rev-vdW-DF2 gives Al(CH3CH(CH2)CH3)2(hfac) adsorbed on Al/Cu-terminated η2-CuAl(001) (axes b < c < a) (hfac: hexafluoroacetylacetonate) a zero-point energy change on adsorption of -0.04 eV, a net Bader charge on the adsorbate of -1.87 e, a work function change on adsorption (one adsorbate per 1.48 nm²) of 0.22 eV and a highest harmonic wavenumber of the adsorbate of 3092 cm-1.
rev-vdW-DF2 predicts that SiF3I surface species on a Mo5Si3(110) slab with silicon termination has a zero-point energy change on adsorption of 0.01 eV, a net Bader charge on the adsorbate of -0.02 e, a work function change on adsorption (one adsorbate per 1.01 nm²) of -0.48 eV and a highest harmonic wavenumber of the adsorbate of 950 cm-1.
rev-vdW-DF2 gives CO adsorbed on Rh(100) a zero-point energy change on adsorption of 0.06 eV, a net Bader charge on the adsorbate of -0.25 e, a work function change on adsorption (one adsorbate per 1.16 nm²) of 0.26 eV and a highest harmonic wavenumber of the adsorbate of 1829 cm-1.
rev-vdW-DF2 gives CH3CHCHC(CH3)O adsorbed on Al-terminated Ni2Al3(10-11) a zero-point energy change on adsorption of 0.02 eV, a net Bader charge on the adsorbate of -1.59 e, a work function change on adsorption (one adsorbate per 1.21 nm²) of -0.19 eV and a highest harmonic wavenumber of the adsorbate of 3029 cm-1.